Task: estimate the DFT (r2SCAN) result for ScInO3 (R32).
Answer: reciprocal of the direction-averaged inverse hole effective mass 1.413 m_0, G_VRH 75.48 GPa, Young's modulus (Voigt–Reuss–Hill average) 199.2 GPa, elastic constant C11 308.1 GPa and elastic constant C12 157.7 GPa

Task: estimate the DFT (PBE) result for SrPbZr2O6 (Pmm2) (remark: doubtful).
Answer: reciprocal of the direction-averaged inverse hole effective mass 1.905 m_0

Task: estimate the DFT (PBEsol) result for ordered Sc0.5Ga0.5N (P3m1) (under biaxial strain of +4.5% in the (11-20) plane) (remark: doubtful).
Answer: reciprocal of the direction-averaged inverse hole effective mass 0.873 m_0

Q: What does DFT (LDA) give for silver nitrite (Imm2) (uniaxial strain ε = -1.2% along [100])?
A: The reciprocal of the direction-averaged inverse hole effective mass is 1.262 m_0, the strain energy E_s is 0.143 meV atom⁻¹ and the applied uniaxial stress (σ > 0 for tension) is -0.340 GPa.